PrLaCs2S4 in P2/m, #10 | HSE06 (remark: 4f levels left out) | calculated least direct gap: 3.15 eV
Na3K2H5 in C2/m, #12 | HSE06 | calculated least direct gap: 4.46 eV | calculated band gap with spin-orbit coupling: 4.27 eV
C13H11BF2N2O in P-1, #2 | HSE06 | calculated least direct gap: 3.41 eV | calculated band gap with spin-orbit coupling: 3.39 eV
IrKRbF6 in P312, #149 | HSE06 | calculated least direct gap: 2.26 eV
ScI3 in R-3, #148 | HSE06 | calculated least direct gap: 3.29 eV | calculated band gap with spin-orbit coupling: 2.65 eV | calculated least direct gap with spin-orbit coupling: 3.00 eV
MoCaBa2O6 in C2/m, #12 | HSE06 | calculated least direct gap: 3.55 eV | calculated band gap with spin-orbit coupling: 3.54 eV
WRb2F8 in Imm2, #44 | HSE06 | calculated least direct gap: 5.41 eV | calculated band gap with spin-orbit coupling: 5.39 eV | calculated least direct gap with spin-orbit coupling: 5.39 eV
CsAg2TaS4 in Ama2 | HSE06 | calculated least direct gap: 3.19 eV | calculated band gap with spin-orbit coupling: 3.07 eV | calculated least direct gap with spin-orbit coupling: 3.16 eV
PaSr2Cl8 in C2/m, #12 | r²SCAN+rVV10 | calculated least direct gap: 1.18 eV | calculated band gap with spin-orbit coupling: 0.98 eV
BaPdF5 in C2/c | HSE06 | calculated least direct gap: 3.00 eV
ScGa3N4 in Cm | GW (G0W0@r²SCAN) | calculated least direct gap: 3.61 eV | quasiparticle weight at valence top: 0.77 | quasiparticle weight at conduction bottom: 0.82 | calculated band gap with spin-orbit coupling: 3.50 eV | calculated least direct gap with spin-orbit coupling: 3.61 eV
ZnGeO3 in Pnma | HSE06 | calculated least direct gap: 3.97 eV | calculated band gap with spin-orbit coupling: 3.97 eV
AgMgC2O6 in P-1, #2 | GW (G0W0@r²SCAN) | calculated least direct gap: 2.44 eV | quasiparticle weight at valence top: 0.70 | quasiparticle weight at conduction bottom: 0.70
MnPbTl2Cl6 in P-1, #2 | HSE06 | calculated least direct gap: 4.15 eV | calculated band gap with spin-orbit coupling: 3.72 eV
Y(SeO3)2 in P21/c | r2SCAN | calculated least direct gap: 0.65 eV
LiInI4 in P21/c | HSE06 | calculated least direct gap: 3.19 eV | calculated band gap with spin-orbit coupling: 2.87 eV | calculated least direct gap with spin-orbit coupling: 2.87 eV
TaZrO4 in I4_1md, #109 | HSE06 | calculated least direct gap: 0.83 eV
C7H9CuIN in C2/c, #15 | HSE06 | calculated least direct gap: 2.64 eV | calculated band gap with spin-orbit coupling: 2.54 eV | calculated least direct gap with spin-orbit coupling: 2.56 eV
PuBaRbO4 in I4mm, #107 | HSE06 | calculated least direct gap: 3.13 eV
Dy3Se4O12F in P6_3mc, #186 | HSE06 (remark: 4f levels left out) | calculated least direct gap: 5.49 eV
InScO3 in R-3, #148 | HSE06 | calculated least direct gap: 5.08 eV | calculated band gap with spin-orbit coupling: 4.88 eV
BiDyBr6 in C2, #5 | r²SCAN+rVV10 (remark: 4f levels left out) | calculated least direct gap: 3.95 eV
NdCeGeCl2 in P3m1, #156 | r²SCAN+rVV10 (remark: 4f levels left out) | calculated least direct gap: 0.13 eV
K2NaCrO4 in I-4 | HSE06 | calculated least direct gap: 2.67 eV
C5H4O2N2 in P2_1, #4 | HSE06 | calculated least direct gap: 4.33 eV | calculated band gap with spin-orbit coupling: 4.32 eV
PuPb3Li2S6 in C2/m, #12 | HSE06 | calculated least direct gap: 1.36 eV
Ga2Ca3N4 in C2/c, #15 | HSE06 | calculated least direct gap: 3.18 eV | calculated band gap with spin-orbit coupling: 3.18 eV
Sc2Ba3O5S in P4/mmm, #123 | HSE06 | calculated least direct gap: 3.97 eV | calculated band gap with spin-orbit coupling: 3.78 eV
AgCd3Zr3F20 in P63/m | r2SCAN | calculated least direct gap: 0.95 eV
MoMgNaF6 in P-31c, #163 | HSE06 | calculated least direct gap: 5.08 eV
Pb2MoP3O11 in P2_1/c, #14 | HSE06 | calculated least direct gap: 4.00 eV
ScAgSrTe3 in Cmcm, #63 | r²SCAN+rVV10 | calculated least direct gap: 0.84 eV | calculated band gap with spin-orbit coupling: 0.45 eV